Q: What does one-shot HSE06 on r2SCAN+rVV10 orbitals and geometries give for an isolated slab of 6 cation layers cleaved from bulk Fm-3m fluorite CeO<sub>2</sub> parallel to (111) (1×2 cell, bare, doped with 2 Gd for Ce and 1 O vacancy per 102 Å² cell, dopants in the outermost cation layer) (remark: not checked against measurements)?
A: The solution energy (taking up bixbyite Gd2O3 and giving off fluorite CeO2) is 0.172 eV per Gd.

Task: estimate the r2SCAN+rVV10 result for a t-ZrO<sub>2</sub> (101) slab in vacuum (P42/nmc, 6 cation layers) (indexed on a 3.6 × 3.6 × 5.2 Å cell, with 2 H2O taken up on each face, doped with 2 Gd for Zr and 1 O vacancy per 45 Å² cell, dopants in the middle layers) (remark: not checked against measurements).
Answer: solution energy (taking up bixbyite Gd2O3 and giving off monoclinic ZrO2) -0.074 eV per Gd

Q: What does r2SCAN on r2SCAN+rVV10 geometries give for the 6-cation-layer rutile (P42/mnm) TiO<sub>2</sub>(110) slab in vacuum (2×1 cell, bare, doped with 2 Gd for Ti and 1 O vacancy per 38 Å² cell, dopants in the middle layers) (remark: not checked against measurements)?
A: The solution energy (taking up bixbyite Gd2O3 and giving off rutile TiO2) is 0.733 eV per Gd and the magnitude of the change on doping in the vacuum-level step is 0.74 eV.

Q: What does one-shot HSE06 on r2SCAN+rVV10 orbitals and geometries give for a free-standing (111) film of 6 cation layers cut from monoclinic (P21/c) HfO2 (bare, doped with 2 Gd for Hf and 1 O vacancy per 49 Å² cell, dopants in the middle layers) (remark: not checked against measurements)?
A: The solution energy (taking up bixbyite Gd2O3 and giving off monoclinic HfO2) is 0.702 eV per Gd.

Q: What does LDA on r2SCAN+rVV10 geometries give for a freestanding (001)-oriented antipolar Pbca Hf<sub>0.5</sub>Zr<sub>0.5</sub>O<sub>2</sub> thin film with a thickness of 6 cation layers (indexed on a 10.0 × 5.2 × 5.1 Å cell, Hf and Zr in alternate planes, bare, doped with 2 Gd for Hf and 1 O vacancy per 53 Å² cell, dopants in the second cation layer) (remark: not checked against measurements; includes a lasting rearrangement of the host)?
A: The solution energy (taking up bixbyite Gd2O3 and giving off monoclinic HfO2) is -0.438 eV per Gd and the change on doping in the vacuum-level step (face near the dopants minus far face) is 1.03 eV.